First-principles data

Compound; Case; Theory; Remark; Surface segregation energy from a substitutional site in bulk Mo, solute at its most stable site on either fracture surface (negative if bound) [eV]
S at the Σ17 (530)[001] symmetrical tilt grain boundary in body-centred cubic Mo; one segregated atom for every 0.87 nm² of boundary; r2SCAN; not checked against measurements; -4.84